Calculated properties

Formula & Space group & Theory & Result \\
\hline
Hf₂IrAu₃ & P4mm & r2SCAN & main component V_zz of the EFG tensor at Ir -24.9 ×10²¹ V/m²; η_Q(Ir) 0.00; modulus of the iridium nuclear quadrupole coupling e²Qq/h 491 MHz; highest NQR transition frequency for Ir 245 MHz \\
Zr₂MoIr & P4/mmm & r2SCAN & main component V_zz of the EFG tensor at Ir 26.4 ×10²¹ V/m²; η_Q(Ir) 0.00; modulus of the iridium nuclear quadrupole coupling e²Qq/h 520 MHz; highest NQR transition frequency for Ir 260 MHz \\
NiPtSi₂ & P4mm & r2SCAN & main component V_zz of the EFG tensor at Pt -15.5 ×10²¹ V/m²; η_Q(Pt) 0.00 \\
AuIr2Te4 & Fd-3m & r2SCAN+rVV10 & main component V_zz of the EFG tensor at Au 0.00 ×10²¹ V/m²; main component V_zz of the EFG tensor at Ir -10.2 ×10²¹ V/m²; η_Q(Ir) 0.00; modulus of the iridium nuclear quadrupole coupling e²Qq/h 201 MHz; highest NQR transition frequency for Ir 100 MHz \\
NbMoIr₂ & P4/mmm & r2SCAN & main component V_zz of the EFG tensor at Mo 1.00 ×10²¹ V/m²; modulus of the molybdenum nuclear quadrupole coupling e²Qq/h 0.532 MHz; highest NQR transition frequency for Mo 0.160 MHz; main component V_zz of the EFG tensor at Ir 3.27 ×10²¹ V/m²; η_Q(Ir) 0.64 \\
ScAuGe & P-62m & r2SCAN & main component V_zz of the EFG tensor at Au -9.28 ×10²¹ V/m²; η_Q(Au) 0.73 \\
Rh6PtSn & C2/m & r2SCAN & main component V_zz of the EFG tensor at Pt -4.03 ×10²¹ V/m²; η_Q(Pt) 0.02 \\
Mo₄Rh₃Pt₂ & C2/m & r2SCAN & main component V_zz of the EFG tensor at Pt 1.67 ×10²¹ V/m²; η_Q(Pt) 1 \\
Mg₅Pd₂AuIn₂ & P4/mbm & r2SCAN & main component V_zz of the EFG tensor at Au -4.35 ×10²¹ V/m²; η_Q(Au) 0.00 \\
Li₂Sr₆Cd & Fmmm & r2SCAN & main component V_zz of the EFG tensor at Li 0.02 ×10²¹ V/m²; main component V_zz of the EFG tensor at Cd 3.55 ×10²¹ V/m²; η_Q(Cd) 0.83 \\
HfRhAu & P4/nmm & r2SCAN & main component V_zz of the EFG tensor at Au -19.4 ×10²¹ V/m²; η_Q(Au) 0.00; modulus of the gold nuclear quadrupole coupling e²Qq/h 257 MHz; highest NQR transition frequency for Au 128 MHz \\
SrCa₃Au & Pm-3m & r2SCAN & main component V_zz of the EFG tensor at Ca -4.24 ×10²¹ V/m²; modulus of the calcium nuclear quadrupole coupling e²Qq/h 4.18 MHz; highest NQR transition frequency for Ca 0.896 MHz \\
RhIr(BO3)2 & R-3 & r2SCAN & main component V_zz of the EFG tensor at B 2.68 ×10²¹ V/m²; modulus of the boron nuclear quadrupole coupling e²Qq/h 2.63 MHz; highest NQR transition frequency for B 1.32 MHz \\
Y₈CoIr₂ & C2/m & r2SCAN & main component V_zz of the EFG tensor at Ir -12.9 ×10²¹ V/m²; η_Q(Ir) 0.41 \\
hexagonal GST147 & - & r2SCAN+rVV10 & main component V_zz of the EFG tensor at Ge 0.53 ×10²¹ V/m²; modulus of the germanium nuclear quadrupole coupling e²Qq/h 2.51 MHz; highest NQR transition frequency for Ge 0.419 MHz \\
EuIr₂Si₂ & I4/mmm & r2SCAN & main component V_zz of the EFG tensor at Ir 0.44 ×10²¹ V/m²; η_Q(Ir) 0.42 \\